Computed values

According to RPBE//r²SCAN+rVV10, the reaction O-Ni(C5H5)* + NH3 → O-Ni(NH2)* + CpH (co-reactant's ligand exchange; following O-H* + NiCp2 → O-Ni(C5H5)* + CpH; the grafted Ni is bonded to one O of the surface) on α-cristobalite SiO2(101) with single silanols (one OH per surface Si) at 4.9 per nm² (surface supercell of 1.63 nm²) (remark: r2SCAN+rVV10 missed its lab check on barriers) has an energy barrier measured from the adsorbed state of 2.24 eV, an ETS relative to separated reactants of 1.81 eV, an energy barrier of the reverse surface reaction, from adsorbed products of 0.67 eV and an overall reaction barrier, maximum energy rise from any state to a subsequent state, including product desorption of 2.24 eV.
According to r²SCAN+rVV10, the etch step (*Ge)(*GeH)GeF2 + H2O(g) → (*Ge)GeF2(OH) + *GeH2 (H2O breaking the Ge-Ge chain bond; once the site has reacted with 1 HF) on H/Ge(110) at a coverage of one H on every top-layer Ge atom (in-plane cell area of 1.36 nm²) (remark: this method missed its lab check on barriers) has an activation energy Ea with respect to the adsorbed reactant state of 1.50 eV, a TS energy relative to isolated reactants of 1.17 eV and a backward activation energy Ea,b of 0.86 eV.
At the rev-vdW-DF2//r²SCAN+rVV10 level, the etch step (*Si)(*SiF)SiF2 + H2O(g) → (*Si)SiF2(OH) + *SiHF (H2O breaking the Si-Si chain bond; once the site has reacted with 1 F2) on F/Si(110) at a coverage of one F on every top-layer Si atom (in-plane cell area of 1.25 nm²) (remark: r2SCAN+rVV10 missed its lab check on barriers) shows an activation energy Ea with respect to the adsorbed reactant state of 1.54 eV, a TS energy relative to isolated reactants of 1.08 eV and a backward activation energy Ea,b of 1.78 eV.
According to RPBE//r²SCAN+rVV10, the reaction N-H* + BEt3 → N-BEt2* + C2H6 (first ligand exchange) on (0001) surface of β-Si3N4 covered with NH2 (6.0 nm⁻²) and NH (6.0 nm⁻²) (simulation cell of area 1.50 nm²) (remark: r2SCAN+rVV10 missed its lab check on barriers) has a reaction barrier with respect to the adsorbed initial state of 1.35 eV, a TS energy relative to isolated reactants of 1.90 eV, a reverse energy barrier from the product state before desorption of 2.76 eV and an effective barrier with desorption included (largest climb from any state to a later one along the reaction path) of 1.90 eV.